With PBEsol, we obtain for Li2LuInO4 (I-4m2) a lowest optical phonon frequency at Γ (imaginary shown as negative) of 78.42 cm⁻¹ and a relative permittivity εr (electronic contribution, averaged over directions) of 4.106.